Computed values

Within r2SCAN on r2SCAN+rVV10 geometries, a surface Al atom (bonded to 3 O, and to O of the adsorbate; 0.3 Å above the adsorbate-free surface's top heavy atom) beside intact adsorbed acetone on clean (0001)-oriented α-Al$_{2}$O$_{3}$ surface (coverage 0.73 per nm²) is found to have a ground-state q$_{Bader}$(Al) of 2.48 e and a final-state partial charge on Al from Bader analysis, including the charge of the core hole of 2.99 e.

Within r2SCAN on r2SCAN+rVV10 geometries, a surface Al atom (bonded to 4 N, and to Mg of the adsorbate; 0.9 Å below the adsorbate-free surface's top heavy atom) beside intact adsorbed MgCp2 on clean (10$\bar{1}$0)-oriented AlN surface (coverage 1.08 per nm²) (remark: partly dissociated, with a bond stretched by over 18%) is found to have a ground-state q$_{Bader}$(Al) of 2.39 e and a final-state partial charge on Al from Bader analysis, including the charge of the core hole of 2.68 e.

Within r2SCAN on r2SCAN+rVV10 geometries, a surface Al atom (bonded to 6 Ni and 2 Al, and to N of the adsorbate; 0.2 Å above the adsorbate-free surface's top heavy atom) beside intact adsorbed NH3 on bare NiAl(110) (coverage 1.08 per nm²) is found to have a ground-state q$_{Bader}$(Al) of 1.77 e and a final-state partial charge on Al from Bader analysis, including the charge of the core hole of 0.34 e.

Within r2SCAN on r2SCAN+rVV10 geometries, an Al atom (in C2H6Al; bonded to 2 C, and to 4 W of the surface) of the adsorbed product of the step AlMe3 → AlMe2* + Me* on pristine tungsten (110) substrate (coverage 0.88 per nm²) (remark: the product may have lower forms) is found to have a ground-state q$_{Bader}$(Al) of 1.82 e, a final-state partial charge on Al from Bader analysis, including the charge of the core hole of 0.82 e and an increase in the adsorbate's Bader electron population with the core hole (an overestimate of the charge transfer) of 1.75.

A surface Al atom (bonded to 6 Ru and 4 Al, and to O of the adsorbate; level with the adsorbate-free surface's top heavy atom) beside intact adsorbed acetylacetone (enol) on bare RuAl(110) (coverage 1.00 per nm²) was studied in r2SCAN on r2SCAN+rVV10 geometries, where its ground-state q$_{Bader}$(Al) equals 2.02 e and its final-state partial charge on Al from Bader analysis, including the charge of the core hole equals 0.85 e.

Within r2SCAN on r2SCAN+rVV10 geometries, an Al atom (in AlClHO; bonded to O and Cl, and to 2 O of the surface) of the adsorbed product of the step O-AlMeCl* + H2O → O-AlCl(OH)* + CH4 (earlier: AlMe2Cl monomer binds at O-H and loses Me as CH4) on InGaZnO$_{4}$ (amorphous, 6.9 surface OH per nm²) (coverage 0.86 per nm²) (remark: one small patch, and a learned potential made the glass; the surface is metastable, as it has a lower form; the product may have lower forms) is found to have a ground-state q$_{Bader}$(Al) of 2.45 e, a final-state partial charge on Al from Bader analysis, including the charge of the core hole of 2.84 e and an increase in the adsorbate's Bader electron population with the core hole (an overestimate of the charge transfer) of 0.33.

Within r²SCAN, an aluminum-for-zinc substitution next to a zinc monovacancy (Al$_{\mathrm{Zn}}$–V$_{\mathrm{Zn}}$) in ZnO (charge -1, atom: Al with 4 O at 1.73 to 1.80 Å, part of the defect) is found to have an Al Bader charge q (ground state) of 2.47 e.

Vacancy-mediated migration of aluminum in TiSi$_{2}$ [Fddd, orthorhombic] (on Si's site, paired with a vacancy of Si, axes a < b < c) was studied in r²SCAN, where its QTAIM (Bader) net atomic charge of Al at the saddle point equals 0.98 e, its magnetic moment of Al at the transition state equals 0.0 Bohr magnetons, its relaxation volume at the saddle point equals 5.2 Å^3, its d$_{min}$(Al-Si) at the TS equals 2.55 angstrom and its d$_{min}$(Al-Ti) at the TS equals 2.61 angstrom.

Within r²SCAN, an Al atom dissolved interstitially in amorphous Ta$_{50}$Si$_{20}$N$_{30}$ (relaxed from the largest voids, mean over sites) (remark: a learned potential made the glass) is found to have a Bader partial charge of aluminum at rest, not at the saddle point of 1.79 e, a Bader volume of Al at rest of 7.0 Å^3, a μ(Al) at the equilibrium site of 0.0 Bohr magnetons and a nearest-neighbor distance of Al in the relaxed structure of 2.02 angstrom.

one Al atom on free-standing pristine monolayer 1T-PtSe2 (where it lands) was studied in r2SCAN+rVV10, where its Al Bader charge equals 1.15 e, its distance of closest approach between Al and Se atoms equals 2.52 angstrom and its distance of closest approach between Al and Pt atoms equals 2.79 angstrom.

Within r²SCAN, an Al atom dissolved interstitially in amorphous HfSiO$_{4}$ (charge +1, mean over cells) (remark: a learned potential made the glass) is found to have an atoms-in-molecules charge of Al in the pre-migration state of 2.58 e, an initial-state total magnetic moment for migration of 0 Bohr magnetons, a nearest-neighbour distance of Al in the initial state of migration of 1.76 angstrom and a strain energy of the glass in the initial state of migration of 9.90 eV.

Vacancy-mediated migration of aluminum in Mo$_{2}$C [Pbcn, orthorhombic] (on Mo's site, paired with a vacancy of Mo, axes a < c < b) was studied in r²SCAN, where its Bader charge on Al in the most stable configuration equals 2.08 e, its m_Al, lowest-energy state equals 0.0 Bohr magnetons, its defect-induced volume change upon relaxation, lowest-energy state equals -5.5 Å^3 and its shortest Al-C distance in the lowest-energy state equals 2.05 angstrom.

Within r2SCAN on r2SCAN+rVV10 geometries, an Al atom (in CH3AlCl; bonded to C and Cl, and to 2 O of the surface) of reacted AlMe2Cl (split into CH3AlCl (on Mo and O) and CH3 (on Mo)) on Mo(110)-(2×1) with 0.5 ML of O in threefold hollow sites (coverage 0.89 per nm²) (remark: other products may be lower) is found to have a ground-state q$_{Bader}$(Al) of 2.37 e, a final-state partial charge on Al from Bader analysis, including the charge of the core hole of 2.60 e and an increase in the adsorbate's Bader electron population with the core hole (an overestimate of the charge transfer) of 0.49.

Al on Ru's site at the coherent twin boundary on (10-11) in Ru [P63/mmc] was studied in r²SCAN, where its net Bader charge on Al at the tighter of the fault-plane sites equals 2.08 e, its shortest Al–neighbor bond length on the tighter site in the fault plane equals 2.547 angstrom, its Q$_{Bader}$(Al), far from the fault equals 2.04 e, its Al nearest-neighbour distance far from the fault plane equals 2.668 angstrom and its relaxation volume far from the fault equals 0.7 Å^3.

Within r²SCAN, Al on Nb's site in Nb2N [P-31m] is found to have a net Bader charge of aluminum of 1.22 e, a local magnetic moment on Al of 0.0 Bohr magnetons, a defect relaxation volume of -2.3 Å^3 and a shortest aluminum-nitrogen distance of 2.17 angstrom.

Within r²SCAN, an aluminum-for-zirconium substitution next to a silicon-for-hafnium substitution (Al$_{\mathrm{Zr}}$–Si$_{\mathrm{Hf}}$) in ordered Hf$_{0.5}$Zr$_{0.5}$O$_{2}$ [Pc, monoclinic] (polar orthorhombic phase, Hf and Zr in alternate (001) planes, charge -1, atom: Al with 6 O at 1.90 to 2.10 Å, part of the defect) is found to have an Al Bader charge q (ground state) of 2.52 e.

Within r²SCAN, an Al atom dissolved interstitially in amorphous CaMgSi$_{2}$O$_{6}$ (charge 0, mean over cells) (remark: a learned potential made the glass; charge or spin leaves the guest in some cells) is found to have a QTAIM charge of Al at the transition state of migration of 2.12 e, a net spin moment at the migration saddle point of 1 Bohr magnetons, a NN distance of Al (migration transition state, TS) of 1.79 angstrom and a glass strain energy at the top of the migration barrier of 10.78 eV.

Within r²SCAN, vacancy-mediated migration of aluminum in Rh [Fm$\bar{3}$m, cubic] (on Rh's site, paired with a vacancy of Rh) is found to have a QTAIM (Bader) net atomic charge of Al at the saddle point of 2.11 e, a magnetic moment of Al at the transition state of 0.0 Bohr magnetons, a relaxation volume at the saddle point of -2.7 Å^3 and a d$_{min}$(Al-Rh) at the TS of 2.40 angstrom.

The Al-on-Ge substitutional defect at the (0001)-plane I3 (T2) SF in Ge [P6$_{3}$/mmc, hexagonal] (charge -1) was studied in r2SCAN (VASP), where its Bader charge on Al at the site closest to the fault plane equals 1.8 e, its minimum Al–Ge separation for the site nearest the fault plane equals 2.446 angstrom, its distance of the Al atom from its nominal position when occupying the site nearest the fault plane equals 0.01 angstrom, its Q$_{Bader}$(Al), far from the fault equals 1.8 e, its minimum Al–Ge distance far from the fault plane equals 2.449 angstrom and its Al off-site displacement (far from the fault plane) equals 0.00 angstrom.

A surface Al atom (bonded to 9 Al, and to C of the adsorbate; 0.1 Å above the adsorbate-free surface's top heavy atom) beside intact adsorbed CO on pristine aluminum (111) substrate (coverage 0.91 per nm²) was studied in r2SCAN on r2SCAN+rVV10 geometries, where its ground-state q$_{Bader}$(Al) equals 0.60 e and its final-state partial charge on Al from Bader analysis, including the charge of the core hole equals -0.71 e.

An Al atom (bonded to 3 Cl, and to O of the surface) of intact adsorbed AlCl3 on (101)-oriented α-cristobalite SiO$_{2}$ with surface concentrations of 2.4 × 10¹⁴ OSi(CH3)3/cm² and 2.4 × 10¹⁴ OH/cm² (coverage 0.61 per nm²) was studied in r2SCAN on r2SCAN+rVV10 geometries (remark: one of several forms of this termination), where its ground-state q$_{Bader}$(Al) equals 2.40 e, its final-state partial charge on Al from Bader analysis, including the charge of the core hole equals 2.64 e and its increase in the adsorbate's Bader electron population with the core hole (an overestimate of the charge transfer) equals 0.17.

An Al atom (bonded to 4 O at 1.86 to 1.99 Å and 1 N at 1.92 Å; 2.1 Å into the amorphous Al2O3 from the electrode's outer plane) in a stack of TiN(001)/a-Al$_{2}$O$_{3}$/TiN(001) MIM structure was studied in r²SCAN (remark: one small model of the interface; the stack has a lower, rebuilt form), where its q$_{Bader}$(Al) in the ground state equals 2.57 e and its electron accumulation on the atom upon its core ionization, counted over bands within approx. 1 eV of the Fermi level equals 0.10.

Within r²SCAN, an Al atom (bonded to 7 Ti at 2.68 to 2.92 Å and 1 Hf at 2.75 Å; 3.8 Å from the defect's centre; 0.3 Å into the electrode from the electrode's outer plane) at Si on Hf's site (3.2 Å into the amorphous HfO2 from the electrode's outer plane) in a stack of Ti$_{3}$AlC(001)/a-HfO$_{2}$/Ti$_{3}$AlC(001) MIM structure (remark: one small model of the interface; the stack's own moments are left out) is found to have a q$_{Bader}$(Al) in the ground state of -1.14 e.

a-SiO$_{2}$ (1 OH : 6 Si) with a single Al interstitial (charge +2, mean over cells' lowest sites) was studied in r²SCAN (remark: the glass is a bond-switching model), where its Al Bader charge equals 2.13 e and its net magnetic moment (spin) equals 1 Bohr magnetons.

an extra Al atom in phosphosilicate glass with one P to eight Si (charge +3, mean over cells' lowest sites) was studied in r²SCAN (remark: the glass is a bond-switching model), where its Al Bader charge equals 2.61 e and its net magnetic moment (spin) equals 0 Bohr magnetons.

Within r²SCAN, aluminum in place of an titanium atom in amorphous Ru$_{50}$Ti$_{50}$ (mean over sites) (remark: a learned potential made the glass) is found to have an Al Bader charge of 1.60 e, a Bader volume of Al of 7.3 Å^3, a magnetic moment of Al of 0.0 Bohr magnetons and a nearest-neighbour distance from Al of 2.53 angstrom.

Within r2SCAN+rVV10, one Al atom on free-standing monolayer 1H-MoSe2 with a vacancy of one Mo and three of its Se neighbours (cut from the upper face) (where it lands from above) is found to have an Al Bader charge of 1.75 e, an Al magnetic moment (Hirshfeld) of 0.05 Bohr magnetons, a net magnetic moment (spin) of 1 Bohr magnetons, a distance of closest approach between Al and Se atoms of 2.38 angstrom and a distance of closest approach between Al and Mo atoms of 2.67 angstrom.

An Al atom (in C2H6Al; bonded to 2 C, and to 2 F of the surface) of reacted AlMe3 (split into C2H6AlF (with F from the slab, on F) and CH3 (on Si)) on fluorine-passivated Si(100)-2×1 surface with a single F on every dimer atom (coverage 0.85 per nm²) was studied in r2SCAN on r2SCAN+rVV10 geometries (remark: other products may be lower), where its ground-state q$_{Bader}$(Al) equals 2.35 e, its final-state partial charge on Al from Bader analysis, including the charge of the core hole equals 2.55 e and its increase in the adsorbate's Bader electron population with the core hole (an overestimate of the charge transfer) equals 0.21.

one Al atom on free-standing monolayer h-BN with a single B vacancy, at 6% biaxial tension (where it lands) was studied in r2SCAN+rVV10, where its Al Bader charge equals 2.47 e, its Al magnetic moment (Hirshfeld) equals 0.00 Bohr magnetons, its net magnetic moment (spin) equals 0 Bohr magnetons and its distance of closest approach between Al and N atoms equals 1.78 angstrom.

an Al atom dissolved interstitially in amorphous Al$_{2}$SiO$_{5}$ (charge +1, mean over cells' lowest sites) was studied in r²SCAN (remark: a learned potential made the glass), where its Al Bader charge equals 2.59 e and its net magnetic moment (spin) equals 0 Bohr magnetons.

Within r²SCAN, a substitutional aluminum dopant (Al$_{\mathrm{Cu}}$) in Cu [Fm$\bar{3}$m, cubic] is found to have a net Bader charge of aluminum of 1.76 e, a local magnetic moment on Al of 0.0 Bohr magnetons, a defect relaxation volume of 2.6 Å^3 and a shortest aluminum-copper distance of 2.54 angstrom.

Within r²SCAN, Al on Ti's site next to interstitial H in anatase TiO2 [I41/amd] (charge 0, atom: Al with 6 O at 1.85 to 1.96 Å, part of the defect) is found to have an Al Bader charge q (ground state) of 2.52 e.